- orthorhombic In₂Ba (Imma, orthorhombic), relaxed using the r2SCAN functional, a the shortest axis and c the longest: LAK + Boltzmann transport with a constant mean free path (remark: the same calculation in r2SCAN missed its lab check) low-field ordinary Hall constant at 295 K for a field applied along the a direction (positive if hole-like) 15.6 ×10⁻¹⁰ m³/C, ordinary R_H (B ∥ b, B → 0, 295 K) 14.9 ×10⁻¹⁰ m³/C, weak-field ordinary Hall constant at 295 K for a c-axis field (positive if hole-like) 6.00 ×10⁻¹⁰ m³/C, orientationally averaged weak-field ordinary Hall coefficient at 295 K 12.2 ×10⁻¹⁰ m³/C
- tetragonal ReTi₂B₂ (P4/mbm, tetragonal), DFT-r2SCAN optimised crystal structure: HSE06 + Boltzmann transport with a constant relaxation time (remark: the same calculation in r2SCAN missed its lab check on Hall coefficients for a constant mean free path; a component's sign depends on the scattering that is assumed; so anisotropic that a polycrystal's value can lie far from the mean) low-field ordinary Hall constant at 295 K for a field applied along the a direction (positive if hole-like) 0.584 ×10⁻¹⁰ m³/C, weak-field ordinary Hall constant at 295 K for a c-axis field (positive if hole-like) 2.86 ×10⁻¹⁰ m³/C, orientationally averaged weak-field ordinary Hall coefficient at 295 K 1.34 ×10⁻¹⁰ m³/C
- orthorhombic CaGe (Cmcm, orthorhombic), relaxed using the r2SCAN functional, c the shortest axis and b the longest: r2SCAN + Boltzmann transport with a constant mean free path (remark: this method missed its lab check; the mean Hall coefficient's sign depends on the scattering that is assumed; the bands' parts of the mean Hall coefficient nearly cancel, so unequal scattering could change even its sign; so anisotropic that a polycrystal's value can lie far from the mean) low-field ordinary Hall constant at 295 K for a field applied along the a direction (positive if hole-like) -12.1 ×10⁻¹⁰ m³/C, ordinary R_H (B ∥ b, B → 0, 295 K) 5.48 ×10⁻¹⁰ m³/C, weak-field ordinary Hall constant at 295 K for a c-axis field (positive if hole-like) -3.12 ×10⁻¹⁰ m³/C, orientationally averaged weak-field ordinary Hall coefficient at 295 K -3.25 ×10⁻¹⁰ m³/C
- orthorhombic PtLi₂H₂ (Immm, orthorhombic), relaxed using the r2SCAN functional, a the shortest axis and c the longest: LAK + Boltzmann transport with a constant relaxation time (remark: the same calculation in r2SCAN missed its lab check on Hall coefficients for a constant mean free path; the mean Hall coefficient's sign depends on the scattering that is assumed; so anisotropic that a polycrystal's value can lie far from the mean; numerically unsure, as it hardly conducts in one direction) low-field ordinary Hall constant at 295 K for a field applied along the a direction (positive if hole-like) -0.085 ×10⁻¹⁰ m³/C, ordinary R_H (B ∥ b, B → 0, 295 K) 6.50 ×10⁻¹⁰ m³/C, weak-field ordinary Hall constant at 295 K for a c-axis field (positive if hole-like) -0.763 ×10⁻¹⁰ m³/C, orientationally averaged weak-field ordinary Hall coefficient at 295 K 1.89 ×10⁻¹⁰ m³/C
- cubic Ga₁₂PtY₄ (Im3̄m, cubic), DFT-r2SCAN optimised crystal structure: HSE06 + Boltzmann transport with a constant mean free path (remark: the same calculation in r2SCAN missed its lab check) 295 K ordinary Hall coeff. (low field, − for electrons, + for holes) 2.88 ×10⁻¹⁰ m³/C
- alpha-Zr (P63/mmc), r2SCAN structure: r2SCAN + Boltzmann transport with a constant relaxation time (remark: this method missed its lab check on Hall coefficients for a constant mean free path) low-field ordinary Hall constant at 295 K for a field applied along the a direction (positive if hole-like) -1.72 ×10⁻¹⁰ m³/C, weak-field ordinary Hall constant at 295 K for a c-axis field (positive if hole-like) 2.89 ×10⁻¹⁰ m³/C, orientationally averaged weak-field ordinary Hall coefficient at 295 K -0.181 ×10⁻¹⁰ m³/C
- orthorhombic AlYGe (Cmcm, orthorhombic), at the r2SCAN equilibrium geometry, lattice constants ordered a < c < b: PBEsol + Boltzmann transport with a constant relaxation time (remark: the same calculation in r2SCAN missed its lab check on Hall coefficients for a constant mean free path; a component's sign depends on the scattering that is assumed; so anisotropic that a polycrystal's value can lie far from the mean) low-field ordinary Hall constant at 295 K for a field applied along the a direction (positive if hole-like) -1.47 ×10⁻¹⁰ m³/C, ordinary R_H (B ∥ b, B → 0, 295 K) -3.89 ×10⁻¹⁰ m³/C, weak-field ordinary Hall constant at 295 K for a c-axis field (positive if hole-like) 7.79 ×10⁻¹⁰ m³/C, orientationally averaged weak-field ordinary Hall coefficient at 295 K 0.811 ×10⁻¹⁰ m³/C
- BaGe3 (P63/mmc), r2SCAN structure: PBEsol + Boltzmann transport with a constant mean free path (remark: the same calculation in r2SCAN missed its lab check; so anisotropic that a polycrystal's value can lie far from the mean) low-field ordinary Hall constant at 295 K for a field applied along the a direction (positive if hole-like) -1.71 ×10⁻¹⁰ m³/C, weak-field ordinary Hall constant at 295 K for a c-axis field (positive if hole-like) -21.9 ×10⁻¹⁰ m³/C, orientationally averaged weak-field ordinary Hall coefficient at 295 K -8.42 ×10⁻¹⁰ m³/C
- tetragonal AuHf₂ (I4/mmm, tetragonal), DFT-r2SCAN optimised crystal structure: PBEsol + Boltzmann transport with a constant mean free path (remark: the same calculation in r2SCAN missed its lab check) low-field ordinary Hall constant at 295 K for a field applied along the a direction (positive if hole-like) 6.50 ×10⁻¹⁰ m³/C, weak-field ordinary Hall constant at 295 K for a c-axis field (positive if hole-like) 2.27 ×10⁻¹⁰ m³/C, orientationally averaged weak-field ordinary Hall coefficient at 295 K 5.09 ×10⁻¹⁰ m³/C
- orthorhombic InNi₂Lu₂ (Cmmm, orthorhombic), relaxed using the r2SCAN functional, c the shortest axis and b the longest: r2SCAN + spin-orbit coupling + Boltzmann transport with a constant relaxation time (remark: the same calculation in r2SCAN missed its lab check on Hall coefficients for a constant mean free path; a component's sign depends on the scattering that is assumed; so anisotropic that a polycrystal's value can lie far from the mean) low-field ordinary Hall constant at 295 K for a field applied along the a direction (positive if hole-like) -3.63 ×10⁻¹⁰ m³/C, ordinary R_H (B ∥ b, B → 0, 295 K) 0.031 ×10⁻¹⁰ m³/C, weak-field ordinary Hall constant at 295 K for a c-axis field (positive if hole-like) -1.44 ×10⁻¹⁰ m³/C, orientationally averaged weak-field ordinary Hall coefficient at 295 K -1.68 ×10⁻¹⁰ m³/C
- tetragonal Nb₅Ge₃ (I4/mcm, tetragonal), DFT-r2SCAN optimised crystal structure: LAK + Boltzmann transport with a constant relaxation time (remark: the same calculation in r2SCAN missed its lab check on Hall coefficients for a constant mean free path) low-field ordinary Hall constant at 295 K for a field applied along the a direction (positive if hole-like) -11.4 ×10⁻¹⁰ m³/C, weak-field ordinary Hall constant at 295 K for a c-axis field (positive if hole-like) -6.03 ×10⁻¹⁰ m³/C, orientationally averaged weak-field ordinary Hall coefficient at 295 K -9.60 ×10⁻¹⁰ m³/C
- monoclinic Pb₂P₃O₁₀ (Cm, monoclinic), relaxed using the r2SCAN functional, c the shortest axis and b the longest: PBEsol + Boltzmann transport with a constant relaxation time (remark: the same calculation in r2SCAN missed its lab check on Hall coefficients for a constant mean free path; a component's sign depends on the scattering that is assumed; so anisotropic that a polycrystal's value can lie far from the mean) orientationally averaged weak-field ordinary Hall coefficient at 295 K 3.19 ×10⁻¹⁰ m³/C
- famatinite Cu₃SbS₄, DFT-r2SCAN optimised crystal structure: PBEsol + Boltzmann transport with a constant mean free path (remark: the same calculation in r2SCAN missed its lab check; it has a gap, or nearly one, in some functional, so may be no metal; the mean Hall coefficient's sign depends on the scattering that is assumed) low-field ordinary Hall constant at 295 K for a field applied along the a direction (positive if hole-like) 20.3 ×10⁻¹⁰ m³/C, weak-field ordinary Hall constant at 295 K for a c-axis field (positive if hole-like) -0.186 ×10⁻¹⁰ m³/C, orientationally averaged weak-field ordinary Hall coefficient at 295 K 13.5 ×10⁻¹⁰ m³/C
- hcp Pb (P63/mmc), r2SCAN structure: LAK + Boltzmann transport with a constant mean free path (remark: the same calculation in r2SCAN missed its lab check; a component's sign depends on the scattering that is assumed) low-field ordinary Hall constant at 295 K for a field applied along the a direction (positive if hole-like) 0.177 ×10⁻¹⁰ m³/C, weak-field ordinary Hall constant at 295 K for a c-axis field (positive if hole-like) 0.870 ×10⁻¹⁰ m³/C, orientationally averaged weak-field ordinary Hall coefficient at 295 K 0.408 ×10⁻¹⁰ m³/C
- monoclinic TaS₃ (P2₁/m, monoclinic), relaxed using the r2SCAN functional, b the shortest axis and c the longest: r2SCAN + Boltzmann transport with a constant mean free path (remark: this method missed its lab check; without dispersion, so weakly bound layers or chains may lie too far apart; a component's sign depends on the scattering that is assumed; so anisotropic that a polycrystal's value can lie far from the mean; numerically unsure, as it hardly conducts in one direction) orientationally averaged weak-field ordinary Hall coefficient at 295 K -26.7 ×10⁻¹⁰ m³/C
- Tl (P63/mmc), r2SCAN structure: r2SCAN + spin-orbit coupling + Boltzmann transport with a constant mean free path (remark: the same calculation in r2SCAN missed its lab check) low-field ordinary Hall constant at 295 K for a field applied along the a direction (positive if hole-like) -0.337 ×10⁻¹⁰ m³/C, weak-field ordinary Hall constant at 295 K for a c-axis field (positive if hole-like) -0.478 ×10⁻¹⁰ m³/C, orientationally averaged weak-field ordinary Hall coefficient at 295 K -0.384 ×10⁻¹⁰ m³/C
- hexagonal PbAgLu (P6̄2m, hexagonal), DFT-r2SCAN optimised crystal structure: LAK + Boltzmann transport with a constant relaxation time (remark: the same calculation in r2SCAN missed its lab check on Hall coefficients for a constant mean free path; so anisotropic that a polycrystal's value can lie far from the mean) low-field ordinary Hall constant at 295 K for a field applied along the a direction (positive if hole-like) -32.8 ×10⁻¹⁰ m³/C, weak-field ordinary Hall constant at 295 K for a c-axis field (positive if hole-like) 202 ×10⁻¹⁰ m³/C, orientationally averaged weak-field ordinary Hall coefficient at 295 K 45.5 ×10⁻¹⁰ m³/C
- W (Im-3m), r2SCAN structure: r2SCAN + spin-orbit coupling + Boltzmann transport with a constant mean free path (remark: the same calculation in r2SCAN missed its lab check; the mean Hall coefficient's sign depends on the scattering that is assumed) 295 K ordinary Hall coeff. (low field, − for electrons, + for holes) 0.051 ×10⁻¹⁰ m³/C
- hexagonal InRhY (P6̄2m, hexagonal), DFT-r2SCAN optimised crystal structure: r2SCAN + Boltzmann transport with a constant mean free path (remark: this method missed its lab check; so anisotropic that a polycrystal's value can lie far from the mean) low-field ordinary Hall constant at 295 K for a field applied along the a direction (positive if hole-like) -1.50 ×10⁻¹⁰ m³/C, weak-field ordinary Hall constant at 295 K for a c-axis field (positive if hole-like) -2.35 ×10⁻¹⁰ m³/C, orientationally averaged weak-field ordinary Hall coefficient at 295 K -1.78 ×10⁻¹⁰ m³/C
- CrB-type NiZr, at the r2SCAN equilibrium geometry, lattice constants ordered a < c < b: HSE06 + Boltzmann transport with a constant mean free path (remark: the same calculation in r2SCAN missed its lab check; the lattice has imaginary phonons at 295 K in one or more functionals; a component's sign depends on the scattering that is assumed) low-field ordinary Hall constant at 295 K for a field applied along the a direction (positive if hole-like) -1.74 ×10⁻¹⁰ m³/C, ordinary R_H (B ∥ b, B → 0, 295 K) 0.202 ×10⁻¹⁰ m³/C, weak-field ordinary Hall constant at 295 K for a c-axis field (positive if hole-like) -2.55 ×10⁻¹⁰ m³/C, orientationally averaged weak-field ordinary Hall coefficient at 295 K -1.36 ×10⁻¹⁰ m³/C
- AlB2-type NbB₂ (P6/mmm, hexagonal), DFT-r2SCAN optimised crystal structure: LAK + Boltzmann transport with a constant mean free path (remark: the same calculation in r2SCAN missed its lab check) low-field ordinary Hall constant at 295 K for a field applied along the a direction (positive if hole-like) -1.41 ×10⁻¹⁰ m³/C, weak-field ordinary Hall constant at 295 K for a c-axis field (positive if hole-like) -0.764 ×10⁻¹⁰ m³/C, orientationally averaged weak-field ordinary Hall coefficient at 295 K -1.20 ×10⁻¹⁰ m³/C
- orthorhombic IrTaTe₄ (Pmn2₁, orthorhombic), relaxed using the r2SCAN functional, a the shortest axis and c the longest: LAK + Boltzmann transport with a constant relaxation time (remark: the same calculation in r2SCAN missed its lab check on Hall coefficients for a constant mean free path; without dispersion, so weakly bound layers or chains may lie too far apart; its Fermi surface is small, so slight doping could change this greatly; a component's sign depends on the scattering that is assumed; so anisotropic that a polycrystal's value can lie far from the mean; numerically unsure, as it hardly conducts in one direction) low-field ordinary Hall constant at 295 K for a field applied along the a direction (positive if hole-like) 924 ×10⁻¹⁰ m³/C, ordinary R_H (B ∥ b, B → 0, 295 K) 451 ×10⁻¹⁰ m³/C, weak-field ordinary Hall constant at 295 K for a c-axis field (positive if hole-like) 87.9 ×10⁻¹⁰ m³/C, orientationally averaged weak-field ordinary Hall coefficient at 295 K 488 ×10⁻¹⁰ m³/C
- beta-AgMgSb, DFT-r2SCAN optimised crystal structure: LAK + Boltzmann transport with a constant relaxation time (remark: the same calculation in r2SCAN missed its lab check on Hall coefficients for a constant mean free path) low-field ordinary Hall constant at 295 K for a field applied along the a direction (positive if hole-like) 8.39 ×10⁻¹⁰ m³/C, weak-field ordinary Hall constant at 295 K for a c-axis field (positive if hole-like) 2.59 ×10⁻¹⁰ m³/C, orientationally averaged weak-field ordinary Hall coefficient at 295 K 6.46 ×10⁻¹⁰ m³/C
- TaBe2 (Fd-3m), r2SCAN structure: r2SCAN + Boltzmann transport with a constant relaxation time (remark: this method missed its lab check on Hall coefficients for a constant mean free path; the mean Hall coefficient's sign depends on the scattering that is assumed) 295 K ordinary Hall coeff. (low field, − for electrons, + for holes) 0.082 ×10⁻¹⁰ m³/C
- tetragonal Rh₂BaGe₂ (I4/mmm, tetragonal), DFT-r2SCAN optimised crystal structure: r2SCAN + Boltzmann transport with a constant relaxation time (remark: this method missed its lab check on Hall coefficients for a constant mean free path; the mean Hall coefficient's sign depends on the scattering that is assumed) low-field ordinary Hall constant at 295 K for a field applied along the a direction (positive if hole-like) 10.8 ×10⁻¹⁰ m³/C, weak-field ordinary Hall constant at 295 K for a c-axis field (positive if hole-like) -12.6 ×10⁻¹⁰ m³/C, orientationally averaged weak-field ordinary Hall coefficient at 295 K 3.00 ×10⁻¹⁰ m³/C
- bct In, DFT-r2SCAN optimised crystal structure: LAK + Boltzmann transport with a constant relaxation time (remark: the same calculation in r2SCAN missed its lab check on Hall coefficients for a constant mean free path; the mean Hall coefficient's sign depends on the scattering that is assumed) low-field ordinary Hall constant at 295 K for a field applied along the a direction (positive if hole-like) -0.405 ×10⁻¹⁰ m³/C, weak-field ordinary Hall constant at 295 K for a c-axis field (positive if hole-like) 0.304 ×10⁻¹⁰ m³/C, orientationally averaged weak-field ordinary Hall coefficient at 295 K -0.169 ×10⁻¹⁰ m³/C
- MoNi3 (Pmmn), r2SCAN structure, axes a < c < b: r2SCAN + Boltzmann transport with a constant relaxation time (remark: this method missed its lab check on Hall coefficients for a constant mean free path; a component's sign depends on the scattering that is assumed; so anisotropic that a polycrystal's value can lie far from the mean) low-field ordinary Hall constant at 295 K for a field applied along the a direction (positive if hole-like) 3.09 ×10⁻¹⁰ m³/C, ordinary R_H (B ∥ b, B → 0, 295 K) 1.54 ×10⁻¹⁰ m³/C, weak-field ordinary Hall constant at 295 K for a c-axis field (positive if hole-like) 0.840 ×10⁻¹⁰ m³/C, orientationally averaged weak-field ordinary Hall coefficient at 295 K 1.82 ×10⁻¹⁰ m³/C
- fcc Ir (Fm-3m), r2SCAN structure: HSE06 + Boltzmann transport with a constant mean free path (remark: the same calculation in r2SCAN missed its lab check; the mean Hall coefficient's sign depends on the scattering that is assumed) 295 K ordinary Hall coeff. (low field, − for electrons, + for holes) -0.141 ×10⁻¹⁰ m³/C
- C15 HfNi2 (Fd-3m), r2SCAN structure: r2SCAN + Boltzmann transport with a constant relaxation time (remark: this method missed its lab check on Hall coefficients for a constant mean free path; the mean Hall coefficient's sign depends on the scattering that is assumed) 295 K ordinary Hall coeff. (low field, − for electrons, + for holes) 5.00 ×10⁻¹⁰ m³/C
- L12 Pt₃Zr, DFT-r2SCAN optimised crystal structure: LAK + Boltzmann transport with a constant relaxation time (remark: the same calculation in r2SCAN missed its lab check on Hall coefficients for a constant mean free path; the mean Hall coefficient's sign depends on the scattering that is assumed) 295 K ordinary Hall coeff. (low field, − for electrons, + for holes) 24.6 ×10⁻¹⁰ m³/C
- hexagonal Ti₆Si₂B (P6̄2m, hexagonal), DFT-r2SCAN optimised crystal structure: r2SCAN + Boltzmann transport with a constant relaxation time (remark: this method missed its lab check on Hall coefficients for a constant mean free path; so anisotropic that a polycrystal's value can lie far from the mean) low-field ordinary Hall constant at 295 K for a field applied along the a direction (positive if hole-like) 1.81 ×10⁻¹⁰ m³/C, weak-field ordinary Hall constant at 295 K for a c-axis field (positive if hole-like) 8.87 ×10⁻¹⁰ m³/C, orientationally averaged weak-field ordinary Hall coefficient at 295 K 4.16 ×10⁻¹⁰ m³/C
- YRh2 (Fd-3m), r2SCAN structure: HSE06 + Boltzmann transport with a constant mean free path (remark: the same calculation in r2SCAN missed its lab check) 295 K ordinary Hall coeff. (low field, − for electrons, + for holes) 1.47 ×10⁻¹⁰ m³/C